{"compound": "MgGeO3", "space_group": "P21/m", "method": "PBEsol+D3(BJ)", "hole mass (harmonic mean over directions) [m_e]": 3.402}
{"compound": "lithium silver molybdenum oxide (LiAgMoO4)", "space_group": "I-4", "method": "r²SCAN+rVV10", "remark": "doubtful", "hole mass (harmonic mean over directions) [m_e]": 3.401}
{"compound": "YLuW2N6", "space_group": "C2/c", "method": "optPBE-vdW", "hole mass (harmonic mean over directions) [m_e]": 0.932}
{"compound": "InGa3Al8As12", "space_group": "Cm", "method": "r²SCAN-L", "hole mass (harmonic mean over directions) [m_e]": 0.222}
{"compound": "GaCl", "space_group": "C2/m", "system": "sheet, 1 layer", "method": "rVV10", "hole mass (harmonic mean over directions) [m_e]": 0.054}
{"compound": "Al6PAs5", "space_group": "C2", "method": "r2SCAN", "hole mass (harmonic mean over directions) [m_e]": 0.283}
{"compound": "HLi2PSr", "space_group": "Cmcm", "method": "PBEsol", "hole mass (harmonic mean over directions) [m_e]": 0.427, "shear modulus (Hill average) [GPa]": 34.13, "Young's modulus (Hill average) [GPa]": 81.14, "highest zone-centre vibration of the computed cell [cm⁻¹]": 1036, "Poisson's ratio (Hill average)": 0.189, "longitudinal speed of sound in a polycrystal [km/s]": 5.624}
{"compound": "ordered Mg0.5Cd0.5S", "space_group": "Cm", "method": "r2SCAN", "hole mass (harmonic mean over directions) [m_e]": 0.650}
{"compound": "K2LiNaO4Pb", "space_group": "Cm", "method": "r2SCAN", "remark": "doubtful", "hole mass (harmonic mean over directions) [m_e]": 3.856}
{"compound": "Ba3SiS5", "space_group": "P-43m", "method": "TASK", "remark": "doubtful", "hole mass (harmonic mean over directions) [m_e]": 1.054}
{"compound": "sodium bismuth zirconium sulfide (Na3Bi3ZrS8)", "space_group": "R-3m", "method": "mBEEF", "remark": "doubtful", "hole mass (harmonic mean over directions) [m_e]": 0.542}
{"compound": "ordered Al1.5In0.5Se5", "space_group": "P1", "method": "r²SCAN+D3(BJ)", "hole mass (harmonic mean over directions) [m_e]": 1.309, "energy of mixing from In2Se5 and Al2Se5 in the Cc structure [meV/atom]": 8.713}
{"compound": "magnesium lead bromide (MgPbBr4)", "space_group": "P2/m", "system": "2D form, layer count 1", "method": "rVV10", "hole mass (harmonic mean over directions) [m_e]": 0.909}
{"compound": "CuMnBiSe3", "space_group": "P21/m", "method": "r2SCAN", "remark": "not the ground state; doubtful: the gap is so narrow that the bands may be inverted", "hole mass (harmonic mean over directions) [m_e]": 0.788}
{"compound": "SnHg3Se4", "space_group": "I-42m", "method": "r2SCAN", "remark": "doubtful: the gap is so narrow that the bands may be inverted", "hole mass (harmonic mean over directions) [m_e]": 0.725}
{"compound": "Al3GaMg2S4Se4", "space_group": "P1", "method": "PBEsol", "remark": "doubtful", "hole mass (harmonic mean over directions) [m_e]": 1.202}
{"compound": "Pb8Mg2TeS5Se4", "space_group": "Amm2", "method": "SCAN+rVV10", "hole mass (harmonic mean over directions) [m_e]": 0.193}
{"compound": "Zn4In2AsPN8", "space_group": "Pm", "method": "PBEsol", "remark": "doubtful", "hole mass (harmonic mean over directions) [m_e]": 1.010}
{"compound": "YSc2InN4", "space_group": "Imma", "method": "mBEEF", "hole mass (harmonic mean over directions) [m_e]": 0.457}
{"compound": "intermetallic Ta2RuNiSn2", "space_group": "I-42d", "method": "r2SCAN", "hole mass (harmonic mean over directions) [m_e]": 0.539, "shear modulus (Hill average) [GPa]": 80.43, "Young's modulus (Hill average) [GPa]": 208.8, "elastic constant C11 [GPa]": 282.1, "elastic constant C12 [GPa]": 119.0, "elastic constant C13 [GPa]": 117.4}
{"compound": "cadmium tin sulfide (Cd2SnS4)", "space_group": "I-42m", "method": "PBEsol", "hole mass (harmonic mean over directions) [m_e]": 0.441}
{"compound": "Al4Ga2PN5", "space_group": "C2", "method": "r2SCAN", "hole mass (harmonic mean over directions) [m_e]": 0.476}
{"compound": "Ru2Ge3", "space_group": "P-4c2", "method": "r2SCAN", "hole mass (harmonic mean over directions) [m_e]": 0.270}
{"compound": "Cd2S3SeZn2", "space_group": "R3m", "method": "mBEEF", "hole mass (harmonic mean over directions) [m_e]": 0.411}
{"compound": "Ag2Cl6Te", "space_group": "R-3", "method": "HSE06+D3(BJ)", "remark": "doubtful", "hole mass (harmonic mean over directions) [m_e]": 1.635}
{"compound": "LuCuO2", "space_group": "R-3m", "method": "r2SCAN", "remark": "doubtful", "hole mass (harmonic mean over directions) [m_e]": 2.267}
{"compound": "Ca3STe2", "space_group": "P6_3/mmc", "method": "LDA", "hole mass (harmonic mean over directions) [m_e]": 0.342}
{"compound": "CoCl3", "space_group": "C2/m", "system": "sheet, 3 layers", "method": "rVV10", "remark": "doubtful", "hole mass (harmonic mean over directions) [m_e]": 2.597}
{"compound": "LaNa2S3SbTe", "space_group": "Pm", "method": "r2SCAN", "remark": "doubtful", "hole mass (harmonic mean over directions) [m_e]": 0.680}
{"compound": "CaMgHg2Zn3S7", "space_group": "Cm", "method": "PBEsol", "hole mass (harmonic mean over directions) [m_e]": 0.490, "energy of mixing from Mg2Hg2Zn3S7 and Ca2Hg2Zn3S7 in the Cm structure [meV/atom]": 4.052}
{"compound": "HRhS2", "space_group": "Pmn21", "system": "sheet, 2 layers", "method": "r²SCAN+D3(BJ)", "hole mass (harmonic mean over directions) [m_e]": 1.205}
{"compound": "Ba6SbAsCl2Br4", "space_group": "I4/mmm", "method": "LDA", "hole mass (harmonic mean over directions) [m_e]": 0.254, "energy of mixing from Ba3AsClBr2 and Ba3SbClBr2 in the P4/mmm structure [meV/atom]": -3.253}